First-principles data

With r2SCAN+U, we obtain for Be1 F4 V1 (Cmcm) a net moment of 0.00 μB per atom.
With r2SCAN+U, we obtain for Ba2 Fe1 Mn1 O6 (P-3m1) a net moment of 0.00 μB per atom.